splitting of Ru(C2H5)(CO)* into co-products Ru(CO)* and C2H5* on the (10-11) face of ruthenium by rev-vdW-DF2 (remark: this method missed its lab check) → transition-state energy relative to the adsorbed reactant 0.22 eV
loss of one H atom from adsorbed CH3CHCH to the surface, forming CH2CHCH* and H*, on Al-terminated CuAl2(001) (θ phase) by optB88-vdW//rev-vdW-DF2 (remark: the same calculation in rev-vdW-DF2 missed its lab check) → transition-state energy relative to the adsorbed reactant 1.23 eV